DFT results

| Crystal | Symmetry | Method | Remark | Mixing energy relative to Co9Ag2Cu and Ir9Ag2Cu in the Pm structure [meV/atom] |
|---|---|---|---|---|
| Ag2Co8CuIr | Pm | r²SCAN | doubtful: it includes the strain energy of another functional's geometry | -3.147 |